Calculated properties

According to transition-state theory on r2SCAN+rVV10, the etch step (*Si)2SiCl2 → the surface without it + SiCl2(g) (SiCl2 leaving; once the site has reacted with 1 HCl) on (2×1)-reconstructed Si(100) carrying one H on every dimer atom (1.18 nm² supercell) (remark: this method missed its lab check on barriers; a spin crossing wasn't calculated; its electronic state is in doubt; the products lie above the transition state; the saddle may be that of another motion) has a log10 of the rate constant of crossing the barrier in s⁻¹ (25 °C) of -37.5, a log10 of the rate constant of crossing the barrier in s⁻¹ (250 °C) of -15.1 and a log10 of the rate constant of crossing the barrier in s⁻¹ (600 °C) of -3.1.

According to transition-state theory on rev-vdW-DF2//r2SCAN+rVV10, the reaction N-H* + SiMe3(NHSiMe3) → N-SiMe2(NHSiMe3)* + CH4 (first ligand exchange) on β-Si3N4(0001) with 6.0 NH2 and 6.0 NH per nm² (1.50 nm² cell) (remark: r2SCAN+rVV10 missed its lab check on barriers) has a log10 of the rate constant of crossing the barrier in s⁻¹ (from the adsorbed state, 100 °C) of -18.6, a log10 of the rate constant of crossing the barrier in s⁻¹ (from the adsorbed state, 200 °C) of -12.2, a log10 of the rate constant of crossing the barrier in s⁻¹ (from the adsorbed state, 300 °C) of -8.1 and a log10 of the rate constant of crossing the barrier in s⁻¹ (from the adsorbed state, 400 °C) of -5.2.

According to transition-state theory on rev-vdW-DF2//r2SCAN+rVV10, the reaction SiCl2(g) + H* → SiHCl2* (insertion in a surface bond) at a surface Si atom on H-terminated Si(001)-(2×1) with a subsurface Ge neighbour (one atom, just below the reaction site) (2.36 nm² supercell) (remark: not checked against measurements) has a log10 of the rate constant of crossing the barrier in s⁻¹ (from the adsorbed state, 800 °C) of 9.3 and a log10 of the rate constant of crossing the barrier in s⁻¹ (from the adsorbed state, 1000 °C) of 9.7.

At the transition-state theory on HSE06-D3(BJ)//r2SCAN+rVV10 level, the reaction SiH2Cl* → SiHCl* + H* (decomposition of an adsorbed fragment; the group's H moves to a surface Ge atom that is bonded to its site, and its Si atom bonds to a surface Ge atom that is bonded to its site) at neighbouring atoms of two dimers in one row (Ge-SiH2Cl and Ge-Cl) on otherwise clean Ge(001)-2×1 (2.56 nm² cell) (remark: r2SCAN+rVV10 missed its lab check on barriers; a state with two lone dangling bonds may have a lower, spin-polarized form) shows a log10 of the rate constant of crossing the barrier in s⁻¹ (from the start of the path, 300 °C) of 6.3, a log10 of the rate constant of crossing the barrier in s⁻¹ (from the start of the path, 400 °C) of 7.2 and a log10 of the rate constant of crossing the barrier in s⁻¹ (from the start of the path, 500 °C) of 7.9.

According to transition-state theory on ωB97M-V//r2SCAN+rVV10, the reaction O-GaEt2* → O-GaHEt* + CH2=CH2 (β-hydride elimination; following O-H* + GaEt3 → O-GaEt2* + C2H6; the grafted Ga is bonded to one O and one OH of the surface) on α-cristobalite SiO₂(101) surface with a single-silanol density of 4.9 nm⁻² (1.63 nm² supercell) (remark: not checked against measurements) has a log10 of the rate constant of crossing the barrier in s⁻¹ (100 °C) of -15.1, a log10 of the rate constant of crossing the barrier in s⁻¹ (200 °C) of -9.1, a log10 of the rate constant of crossing the barrier in s⁻¹ (300 °C) of -5.2 and a log10 of the rate constant of crossing the barrier in s⁻¹ (400 °C) of -2.4.

At the transition-state theory on rev-vdW-DF2//r2SCAN+rVV10 level, the reaction O-H* + O-SiCl3* → (O)2SiCl2* + HCl (later ligand exchange; following O-H* + SiCl4 → O-SiCl3* + HCl; the grafted Si is bonded to one O of the surface) on hydroxylated α-Al₂O₃(0001) surface (15.3 bridging OH nm⁻²) (1.37 nm² supercell) (remark: r2SCAN+rVV10 missed its lab check on barriers; the products lie above the transition state) shows a log10 of the rate constant of crossing the barrier in s⁻¹ (100 °C) of 5.7, a log10 of the rate constant of crossing the barrier in s⁻¹ (200 °C) of 7.0, a log10 of the rate constant of crossing the barrier in s⁻¹ (300 °C) of 7.8 and a log10 of the rate constant of crossing the barrier in s⁻¹ (400 °C) of 8.4.

According to transition-state theory on HSE06-D3(BJ)//r2SCAN+rVV10, the reaction O-H* + MoO2Cl2 → O-MoO2Cl* + HCl (first ligand exchange) on hydroxylated monoclinic ZrO₂(001) with 7.5×10¹⁴ cm⁻² bridging OH groups (1.07 nm² supercell) (remark: r2SCAN+rVV10 missed its lab check on barriers) has a log10 of the rate constant of crossing the barrier in s⁻¹ (from the adsorbed state, 100 °C) of -9.0, a log10 of the rate constant of crossing the barrier in s⁻¹ (from the adsorbed state, 200 °C) of -4.1, a log10 of the rate constant of crossing the barrier in s⁻¹ (from the adsorbed state, 300 °C) of -1.0 and a log10 of the rate constant of crossing the barrier in s⁻¹ (from the adsorbed state, 400 °C) of 1.3.

At the transition-state theory on r2SCAN+rVV10 level, the reaction H* + H* → H2(g) (recombinative desorption) at neighbouring atoms of two dimers in one row (Si-H and Si-H) on H-covered Si(001)-2×1, with one Ga atom in the nearest like top site that isn't bonded to the site (no H on Ga, 2.36 nm² cell) (remark: this method missed its lab check on barriers) shows a log10 of the rate constant of crossing the barrier in s⁻¹ (400 °C) of -2.9, a log10 of the rate constant of crossing the barrier in s⁻¹ (600 °C) of 1.0, a log10 of the rate constant of crossing the barrier in s⁻¹ (800 °C) of 3.5 and a log10 of the rate constant of crossing the barrier in s⁻¹ (1000 °C) of 5.2.

According to transition-state theory on HSE06-D3(BJ)//r2SCAN+rVV10, the reaction Si2H6(g) → SiH3* + SiH3* (dissociative adsorption) at the two atoms of one dimer (bare Si and bare Si) on Si(001)-(2×1) with H on the surrounding sites and one As atom in the nearest non-bonded equivalent top-layer site (hydrogen-free arsenic atom, 2.36 nm² lateral cell) (remark: r2SCAN+rVV10 missed its lab check on barriers) has a log10 of the rate constant of crossing the barrier in s⁻¹ (from the adsorbed state, 800 °C) of 10.2 and a log10 of the rate constant of crossing the barrier in s⁻¹ (from the adsorbed state, 1000 °C) of 10.6.

According to transition-state theory on r2SCAN+rVV10, the reaction GeH3* → GeH2* + H* (decomposition of an adsorbed fragment; the group's H moves to a surface Si atom that is three or more bonds from its site, and its Ge atom bonds to a surface Si atom that is two bonds from its site) at the two atoms of one dimer (Si-GeH3 and Si-H) on otherwise clean Si(001)-(2×1) with one subsurface P atom directly below the reaction site (2.36 nm² supercell) (remark: this method missed its lab check on barriers; a bare dimer is flat rather than buckled in some state; its electronic state is in doubt) has a log10 of the rate constant of crossing the barrier in s⁻¹ (400 °C) of 8.6, a log10 of the rate constant of crossing the barrier in s⁻¹ (600 °C) of 9.5, a log10 of the rate constant of crossing the barrier in s⁻¹ (800 °C) of 10.1 and a log10 of the rate constant of crossing the barrier in s⁻¹ (1000 °C) of 10.6.

According to transition-state theory on r2SCAN+rVV10, the reaction O-H* + Si(nPr)(OMe)3 → O-Si(nPr)(OMe)2* + MeOH (first ligand exchange) on hydroxylated monoclinic HfO₂(1̄11) with 2.3×10¹⁴ cm⁻² terminal and 2.3×10¹⁴ cm⁻² bridging OH groups (1.31 nm² supercell) (remark: this method missed its lab check on barriers; a lower path may exist) has a log10 of the rate constant of crossing the barrier in s⁻¹ (from the adsorbed state, 100 °C) of 5.2, a log10 of the rate constant of crossing the barrier in s⁻¹ (from the adsorbed state, 200 °C) of 6.9, a log10 of the rate constant of crossing the barrier in s⁻¹ (from the adsorbed state, 300 °C) of 8.0 and a log10 of the rate constant of crossing the barrier in s⁻¹ (from the adsorbed state, 400 °C) of 8.8.

According to transition-state theory on rev-vdW-DF2//r2SCAN+rVV10, the ligand transfer O* + Hacnac → O-H* + acnac* (acnac = 4-iminopent-2-en-2-olate), which hands acnac to a top Zn atom (originally bonded to 3 O) on clean wurtzite ZnO(101̄0) surface (1.34 nm² supercell) (remark: not checked against measurements) has a log10 of the rate constant of crossing the barrier in s⁻¹ (from the adsorbed state, 150 °C) of 11.6, a log10 of the rate constant of crossing the barrier in s⁻¹ (from the adsorbed state, 250 °C) of 11.9 and a log10 of the rate constant of crossing the barrier in s⁻¹ (from the adsorbed state, 350 °C) of 12.1.

At the transition-state theory on RPBE//r2SCAN+rVV10 level, the reaction O-GaEt2* + H2O → O-GaEt(OH)* + C2H6 (co-reactant's ligand exchange; following O-H* + GaEt3 → O-GaEt2* + C2H6; the grafted Ga is bonded to two O of the surface) on amorphous InGaZnO4 with 6.9 OH per nm² (1.16 nm² cell) (remark: r2SCAN+rVV10 missed its lab check on barriers; a lower path may exist; one patch of a glass that a learned potential made; other bonds change too) shows a log10 of the rate constant of crossing the barrier in s⁻¹ (from the adsorbed state, 100 °C) of -2.1.

At the transition-state theory on r2SCAN+rVV10 level, the reaction Cl* + H* → HCl(g) (recombinative desorption) at the two atoms of one dimer (Si-Cl and C-H) on otherwise bare Si(001)-(2×1) (2.36 nm² supercell) (remark: this method missed its lab check on barriers; the products lie above the transition state) shows a log10 of the rate constant of crossing the barrier in s⁻¹ (400 °C) of -7.6, a log10 of the rate constant of crossing the barrier in s⁻¹ (600 °C) of -2.6, a log10 of the rate constant of crossing the barrier in s⁻¹ (800 °C) of 0.5 and a log10 of the rate constant of crossing the barrier in s⁻¹ (1000 °C) of 2.6.

According to transition-state theory on rev-vdW-DF2//r2SCAN+rVV10, the reaction Mg(C5H5)2(g) + NH2* → NH(MgC5H5)* + C5H6(g) (exchange with a surface group; the two bonds swap partners) at a surface In atom on otherwise bare InN(101̄0) (neighbouring N site occupied by H, cell area 1.61 nm²) (remark: not checked against measurements; a higher saddle may lie on the way; a lower path may exist; the saddle covers only a later part of the step; the surface rearranged as it relaxed) has a log10 of the rate constant of crossing the barrier in s⁻¹ (from the start of the path, 400 °C) of -2.4, a log10 of the rate constant of crossing the barrier in s⁻¹ (from the start of the path, 550 °C) of 0.5 and a log10 of the rate constant of crossing the barrier in s⁻¹ (from the start of the path, 700 °C) of 2.5.

According to transition-state theory on rev-vdW-DF2//r2SCAN+rVV10, the ligand transfer O* + NbF5 → O-NbF4* + F*, which hands F to a top In atom (originally bonded to 5 O) on clean In₂O₃(111), bixbyite (D5_3) structure (1.78 nm² supercell) (remark: not checked against measurements; a higher saddle may lie on the way) has a log10 of the rate constant of crossing the barrier in s⁻¹ (from the adsorbed state, 150 °C) of 0.5, a log10 of the rate constant of crossing the barrier in s⁻¹ (from the adsorbed state, 250 °C) of 2.8 and a log10 of the rate constant of crossing the barrier in s⁻¹ (from the adsorbed state, 350 °C) of 4.4.

According to transition-state theory on r2SCAN+rVV10, the ligand transfer F* + AlCl(CH3)2 → Cl* + AlF(CH3)2, which hands Cl to a top Ga atom (originally bonded to 3 F and 2 O; already with 1 Cl in place of as many F) on fluorinated β-Ga₂O₃(010) with 11.6 F/nm² (1.37 nm² supercell) (remark: this method missed its lab check on barriers; a higher saddle may lie on the way; the products lie above the transition state; the surface is metastable, as it has a lower form) has a log10 of the rate constant of crossing the barrier in s⁻¹ (from the adsorbed state, 150 °C) of 6.8, a log10 of the rate constant of crossing the barrier in s⁻¹ (from the adsorbed state, 250 °C) of 7.9 and a log10 of the rate constant of crossing the barrier in s⁻¹ (from the adsorbed state, 350 °C) of 8.7.